Computed values

Crystal & Symmetry & System & Theory & M_tot per cell [μB] & Maximum local spin moment [μB] \\
\hline
monoclinic zinc tungstate & - & tin atom occupying a tungsten lattice site (SnW), substitution level 1/4 & PBEsol & 1.99 & 0.366 \\
TiS3 & P21/m & Ir substituting for S (site 2 of 3), 1 in 24 & r2SCAN+D3(BJ) & 1 & 0.563 \\
monoclinic barium molybdate (BaMoO4) & C2/c, #15 & iridium atom occupying a molybdenum lattice site (IrMo), substitution level 1/4 & revTPSS & 1 & 0.461 \\
triclinic RbAuS2O8 & P-1, #2 & neutral gold self-interstitial (Au_i), 36-atom simulation cell & r2SCAN & 1 & 0.501 \\